Simulation summary

r2SCAN meta-GGA predicts that Nb6MoPt (Pm-3, #200) has a ħω_p (intraband, unscreened) of 4.20 eV, an energy of the lowest plasmon mode of 15.28 eV, a plasmonic figure of merit −ε′/ε″ at 633 nm of 0.34, a solar absorptance of an opaque sample of 32 %, a visible light transmittance of a 10 nm film of 14 % and a mean imaginary part of the interband dielectric function from 800 to 2500 nm of 69.